Computed values

Calculations on F$_4$INa (I4/mcm) with DFT (r2SCAN) yield a formation energy from the elements of -2.0 eV per atom.